Q: What does RPBE//r²SCAN+rVV10 give for the reaction ZrCl* + 3 F* → Zr vacancy + ZrF3Cl(g) at a top Zr atom (originally bonded to 6 F; already out on the surface, 6.4 Å from its lattice site) on fluorine-terminated m-ZrO$_{2}$($\bar{1}$11) with a F surface density of 18.0 nm⁻² (after surface restructuring, in a cell of 1.33 nm²) (remark: not checked against measurements; the surface has many rebuilt forms, and lower ones may exist; the surface is metastable, as it has a lower form)?
A: The ΔE$_{des}$ of the etch product is 0.81 eV.